DFT results

LAK on r2SCAN geometries predicts that a Ga atom (bonded to 5 O; 3.54 Å from the defect) at an O vacancy holding two H (charge +2; as one H on metal and a hydroxyl; the missing O was bonded to 1 In and 2 Ga; nearest metals Ga at 1.8 Å, In at 2.1 Å, Ga at 2.2 Å, In at 3.3 Å and Ga at 3.6 Å) in amorphous In-Ga oxide (In:Ga = 1:2) (remark: such values missed their lab check; a learned potential made the glass; the structure isn't a minimum in HSE06) has a quadrupole coupling C_Q of ⁷¹Ga of 14.3 MHz.
PBEsol ΔSCF on r2SCAN+rVV10 geometries gives a Ru atom (bonded to 4 O, and to Ru of the surface) of intact adsorbed RuO4 on clean Ru(0001) surface (coverage 0.99 per nm²) (remark: its lab check passed, but had no case like this; partly dissociated, with a bond stretched by over 18%; at best metastable, as a reacted form is lower; less sure for a transition metal in a compound) a core-level Ru 3d5/2 binding energy (from the Fermi level, calibrated to one measured line) of 281.17 eV and a core-level Ru 3d5/2 binding-energy shift (relative to the substrate's own line) of 1.18 eV.
DFT (r2SCAN) predicts that an O atom (bonded to 2 In and 1 Ga; 2.82 Å from the defect) at interstitial H (charge -1; as H on metal; nearest metals In at 1.9 Å, In at 2.1 Å, In at 2.9 Å, In at 3.0 Å and Zn at 3.4 Å) in amorphous In-Ga-Zn oxide (In:Ga:Zn = 4:1:1) (remark: such values missed their lab check; a learned potential made the glass; usually not the lowest form at this charge) has a quadrupole coupling C_Q of ¹⁷O of 4.94 MHz and a field-gradient asymmetry η of 0.28.
one-shot HSE06 on r2SCAN+rVV10 orbitals and geometries predicts that a free-standing brookite TiO2 nanosheet with (001) faces and 6 cation layers (indexed on a 9.2 × 5.4 × 5.1 Å cell, with 1 H2O taken up on each face per 50 Å² cell) (remark: not checked against measurements; these methods wrongly put other TiO2 phases below rutile) has an energy relative to the bulk rutile (P42/mnm) phase and free H2O at 0 K of 130.5 meV per cation and an energy of the crystal that it was cut from relative to the bulk rutile (P42/mnm) phase of -42.7 meV per cation.
ωB97X-D3(BJ) gives the addition reaction MoOF4 + BCl3 → Mo(BCl2O)ClF4 in the gas phase a B-Cl distance (broken bond, in the product) of 3.74 Å, a B-Cl Mayer bond order (broken bond, in the product) of 0.00, a Mo-Cl distance (new bond in the product) of 2.26 Å, a Mo-Cl Mayer bond order (new bond in the product) of 1.17, a B-O distance (new bond in the product) of 1.36 Å and a B-O Mayer bond order (new bond in the product) of 1.17.
CCSD(T)//ωB97X-D3(BJ) gives the gas-phase dissociative ionization e⁻ + Si(nPr)(OMe) → Si(OMe)⁺ + nPr + 2 e⁻ (remark: not checked against measurements) a thermochemical threshold energy at 0 K of 9.20 eV.
rev-vdW-DF2 gives AlH(N(CH3)3)* → Al(N(CH3)3)* + H* on Rh(111) (remark: this method missed its lab check) an activation barrier from the adsorbed reactant of 0.04 eV.
a mean-field microkinetic model on rev-vdW-DF2 (worse than guessing on published processes) gives thermal ALD of NiSi on Ni/Si-terminated NiSi(111) from Ni(iPr-dad)2, then SiH2I2 (doses: 10 Pa for 2 s then 100 Pa for 10 s, with 5 s purges, iPr-dad: 1,4-diisopropyl-1,4-diazabutadiene) (remark: this model missed its lab check; growth from the precursor alone may be false; the model has no sink for the precursor's carbon, so any that stays limits growth; some by-products' volatility is assumed; no growth of NiSi, with solid SiC favoured; that may be false, as this functional puts deposition too far uphill) a net Ni growth per cycle (400 °C) of 0.020 atoms/nm² and a net Si growth per cycle (400 °C) of 0.040 atoms/nm².
PBEsol ΔSCF on r2SCAN geometries predicts that an O atom (bonded to 1 B at 1.38 Å and 2 Hf at 2.15 to 2.26 Å; bonded to the added B; 3.5 Å into the amorphous HfO2 from the electrode's outer plane) at interstitial B (2.4 Å into the amorphous HfO2 from the electrode's outer plane) in a stack of amorphous HfO2 between TiN(001) electrodes with 5.2 more O per nm² (remark: atoms' shifts narrowly missed their lab check; one small model of the interface; the stack has a lower, rebuilt form; includes a wider rearrangement of the stack) has a core-level O 1s binding-energy shift (relative to the same atom without the defect) of 1.28 eV, an initial-state part of the O 1s shift (relative to the same atom without the defect) of 0.82 eV and a final-state (screening) part of the O 1s shift (relative to the same atom without the defect) of 0.46 eV.
HSE06 ΔSCF on r2SCAN geometries gives an In atom (with a share of the trapped electrons; neighbours O at 2.22, 2.24 and 2.36 Å; nearest metal Ga at 3.05 Å; 2.69 Å from the defect) at interstitial H (charge -1; as a hydroxyl; nearest metals Zn at 2.5 Å, In at 2.5 Å, In at 2.7 Å, Zn at 2.7 Å and Zn at 2.8 Å) in melt-quenched amorphous InGaZnO4 (quench rate 270 K/ps) (remark: not checked against measurements; a learned potential made the glass; the structure isn't a minimum in HSE06; it may ionize in a larger cell; metals trap two of the electrons, and in HSE06 such forms are almost never as stable as charge +1; includes a lasting rearrangement of the glass; without the cell's charged background, about 0.2 eV higher per unit of positive charge) a core-level In 3d binding-energy shift (relative to its element's mean in the defect-free film) of -0.86 eV.
HSE06 ΔSCF on r2SCAN+rVV10 geometries predicts that a C atom (in a molecule with no bond to the surface; bonded to 3 C and Ru; one of 3 alike) of intact adsorbed (2,4-dimethylpentadienyl)(ethylcyclopentadienyl)ruthenium on (101) face of alpha-cristobalite SiO2 carrying 4.9 hydroxyls per square nanometre as single silanols (coverage 0.61 per nm²) (remark: not checked against measurements) has a core-level C 1s binding-energy shift (relative to C bonded to 3 C and Ru in gaseous Ru(EtCp)(dmpd), 1.43, 1.43, 1.50 and 2.15 Å from its heavy neighbours) of 0.22 eV.
r2SCAN+rVV10 predicts that a surface Hf atom (bonded to 5 O; 1.9 Å below the surface's top heavy atom; one of 3 alike) of bare amorphous HfO2 substrate (remark: one small patch, and a learned potential made the glass) has a shortest bond length Hf-O of 1.91 Å and a longest bond length Hf-O of 2.19 Å.